Simulation summary

| Formula | Space group | Case | Method | Remark | Result |
|---|---|---|---|---|---|
| H_i (within the layer) in free-standing single-layer GaS | - | - | HSE06 hybrid DFT | one charge is never the lowest in HSE06 (negative U); such values missed their lab check | charge-state transition level (+1/0) referenced to the VBM 2.16 eV; charge-state transition level (+1/0) under the CBM 1.07 eV; ε(+1/0) − E_vac -4.61 eV; charge-state transition level (0/-1) referenced to the VBM 1.67 eV; charge-state transition level (0/-1) under the CBM 1.57 eV; ε(0/-1) − E_vac -5.10 eV |
| 4H-SiC | P63mc | Ga–Si complex (Ga_Si–Si_C), ground-state structure at each charge state q | DD-r²SCAN | the pair may not be bound; not checked against measurements | charge-state transition level (0/-1) referenced to the VBM 1.64 eV; ∂(ε(0/-1) − E_VBM)/∂P 9 meV/GPa; pressure derivative of the (0/-1) level depth below the conduction-band minimum -6 meV/GPa |
| ZrO2 | Pca21 | Zr-site Na (Na_Zr) | DD-RSH-CAM | - | charge-state transition level (+1/-1) referenced to the VBM 1.98 eV; charge-state transition level (+1/-1) under the CBM 4.50 eV |
| beta-Si3N4 | - | P–Ti complex (P_Si–Ti_Si), ground-state structure at each charge state q | r2SCAN meta-GGA | not checked against measurements | charge-state transition level (+1/0) referenced to the VBM 2.44 eV; ∂(ε(+1/0) − E_VBM)/∂P 13 meV/GPa; pressure derivative of the (+1/0) level depth below the conduction-band minimum 1 meV/GPa |
| Si2CN4 | Aea2 | Bi on C's site | HSE06 hybrid DFT | spin-orbit coupling matters here, and is left out; the host's gap may be too narrow; this method missed its lab check | charge-state transition level (0/-1) referenced to the VBM 2.24 eV; charge-state transition level (0/-1) under the CBM 3.54 eV |
| t-HfO2 | - | Hf-site Ni (Ni_Hf) | HSE06 hybrid DFT | less sure for a partly filled d or f shell; the host's gap may be too narrow; this method missed its lab check | charge-state transition level (+3/-1) referenced to the VBM 1.63 eV; charge-state transition level (+3/-1) under the CBM 4.70 eV; charge-state transition level (-1/-2) referenced to the VBM 1.85 eV; charge-state transition level (-1/-2) under the CBM 4.48 eV; charge-state transition level (-2/-3) referenced to the VBM 4.86 eV; charge-state transition level (-2/-3) under the CBM 1.47 eV |
| F on S's site in free-standing monolayer WS2 (2H) under 2% biaxial tension | - | - | HSE06 hybrid DFT | such values missed their lab check | charge-state transition level (+1/0) referenced to the VBM 0.84 eV; charge-state transition level (+1/0) under the CBM 1.04 eV; ε(+1/0) − E_vac -5.19 eV; charge-state transition level (0/-1) referenced to the VBM 2.12 eV; charge-state transition level (0/-1) under the CBM -0.25 eV; ε(0/-1) − E_vac -3.91 eV |
| ordered AlSb0.75As0.25 | P-43m | Sb-site Ge (Ge_Sb), ordered phase of the alloy | DD-RSH-CAM | spin-orbit coupling matters here, and is left out; may be too deep; this method missed its lab check | charge-state transition level (0/-1) referenced to the VBM 0.29 eV; charge-state transition level (0/-1) under the CBM 1.18 eV |
| monoclinic As2Se3 | P21/c | As-site Re (Re_As), 4e Wyckoff site, 3 Se neighbours, mean distance 2.43 Å | G0W0@r²SCAN + r²SCAN+rVV10 relaxation energies | a lower state may be missing; spin-orbit coupling matters here, and is left out; less sure for a partly filled d or f shell; a charge may not be stable; not converged with the cell's size; not checked against measurements | charge-state transition level (-1/-2) referenced to the VBM 2.06 eV |
| rhombohedral YOF | - | Y-site Pb (Pb_Y) | HSE06 hybrid DFT | spin-orbit coupling matters here, and is left out; the host's gap may be too narrow; this method missed its lab check | charge-state transition level (+1/-1) referenced to the VBM 2.34 eV; charge-state transition level (+1/-1) under the CBM 4.30 eV |
| Si_i (within the layer) in free-standing single-layer MoSi2N4 | - | - | dielectric-dependent range-separated hybrid r²SCAN | the same atoms are lower as another defect; a charge is only barely stable; such values missed their lab check | charge-state transition level (0/-1) referenced to the VBM 2.73 eV; charge-state transition level (0/-1) under the CBM 0.12 eV; ε(0/-1) − E_vac -3.30 eV |
| rhodium interstitial in amorphous LaAlO3 | - | averaged over the lowest-energy site in each cell | PBEsol on r²SCAN geometries | not checked against measurements; a learned potential made the glass | charge-state transition level (+3/+2) referenced to the VBM 1.02 eV; charge-state transition level (+2/+1) referenced to the VBM 1.14 eV; charge-state transition level (+1/-1) referenced to the VBM 2.26 eV |
| C | Fd-3m | Mg–vacancy complex (Mg_C–V_C), spin-polarized, total moment 2 μB at charge state -2 and 1 μB at charge state -3 | r2SCAN meta-GGA | an unsure charge correction; this method missed its lab check | charge-state transition level (-2/-3) referenced to the VBM 3.79 eV; charge-state transition level (-2/-3) under the CBM 0.57 eV |
| bixbyite In2O3 | Ia-3 | Ag on In's site, in its lowest form at each charge | HSE06 hybrid DFT | its two charges lie on unlike sites or axes; not checked against measurements | charge-state transition level (+1/0) referenced to the VBM 0.82 eV; ∂(ε(+1/0) − E_VBM)/∂P 20 meV/GPa; pressure derivative of the (+1/0) level depth below the conduction-band minimum 17 meV/GPa |
| hexagonal La2O3 | P-3m1 | Cr on La's site, net spin 1 μB at charge +4 and 0 μB at charge +3 | r2SCAN meta-GGA | one charge would lose its carrier to a band; the host itself traps this carrier about as well; this method missed its lab check | charge-state transition level (+4/+3) referenced to the VBM -0.31 eV; charge-state transition level (+4/+3) under the CBM 4.53 eV |
| 2H-MoTe2 | P63/mmc | N interstitial (N_i) | r²SCAN+rVV10 with HSE06 band edges | not converged with the cell's size; a lower state may be missing | charge-state transition level (0/-1) referenced to the VBM 0.97 eV; charge-state transition level (0/-1) under the CBM 0.22 eV |
| diamond cubic Si | - | Se–Te complex (Se_Si–Te_Si), ground-state structure at each charge state q | r2SCAN meta-GGA | - | charge-state transition level (+1/0) referenced to the VBM 0.71 eV; ∂(ε(+1/0) − E_VBM)/∂P -12 meV/GPa; pressure derivative of the (+1/0) level depth below the conduction-band minimum -6 meV/GPa |
| rhombohedral AlLaO3 | - | Ta interstitial (Ta_i) | HSE06 hybrid DFT | a lower state may be missing; spin-orbit coupling matters here, and is left out; less sure for a partly filled d or f shell; r2SCAN misplaces the host's 4f levels; the host's gap may be too narrow; this method missed its lab check | charge-state transition level (+2/+1) referenced to the VBM 3.92 eV; charge-state transition level (+2/+1) under the CBM 1.56 eV |
| ordered GeSe0.25S0.75 | P-1 | Ge-site W (W_Ge), ordered alloy, Wyckoff position 2i, coordinated by 3 S at an average distance of 2.44 Å | HSE06 hybrid DFT | spin-orbit coupling matters here, and is left out; less sure for a partly filled d or f shell | charge-state transition level (+1/0) referenced to the VBM 0.79 eV; charge-state transition level (+1/0) under the CBM 0.85 eV; charge-state transition level (0/-1) referenced to the VBM 1.08 eV; charge-state transition level (0/-1) under the CBM 0.55 eV; charge-state transition level (-1/-2) referenced to the VBM 1.32 eV; charge-state transition level (-1/-2) under the CBM 0.32 eV |
| rutile SnO2 | P42/mnm | Sn-site Ga (Ga_Sn), total magnetic moment 2 μB for q = +1 and 1 μB for q = 0, metastable configuration at q = 0 | DD-r²SCAN | - | charge-state transition level (+1/0) referenced to the VBM 1.08 eV; charge-state transition level (+1/0) under the CBM 2.91 eV |
| extra Ir atom in borophosphosilicate glass with 3 B and 2 P per 14 Si | - | averaged over the lowest-energy site in each cell | r2SCAN meta-GGA | not checked against measurements; the glass is a bond-switching model | charge-state transition level (+2/+1) referenced to the VBM 1.08 eV; charge-state transition level (+1/0) referenced to the VBM 1.90 eV; charge-state transition level (0/-1) referenced to the VBM 3.85 eV |
| tetragonal SnO | - | O-site H (H_O) | DD-RSH-CAM + a hydrogenic model with r²SCAN's band mass | an unsure finite-size correction; the host's gap may be too wide; this method missed its lab check | charge-state transition level (+1/0) referenced to the VBM 0.55 eV |
| Zn4SeS3 | P-43m | interstitial Fe, an ordered alloy | r²SCAN with HSE06 band edges | a lower state may be missing; less sure for a partly filled d or f shell; the host's gap may be too narrow | charge-state transition level (+2/+1) referenced to the VBM 1.14 eV; charge-state transition level (+2/+1) under the CBM 1.90 eV; charge-state transition level (+1/0) referenced to the VBM 2.48 eV; charge-state transition level (+1/0) under the CBM 0.55 eV |
| alpha-Al2O3 | - | Al-site Li (Li_Al), spin-polarized, total moment 1 μB at charge state -1 and 0 μB at charge state -2 | HISS | this method missed its lab check | charge-state transition level (-1/-2) referenced to the VBM 1.98 eV; charge-state transition level (-1/-2) under the CBM 7.46 eV |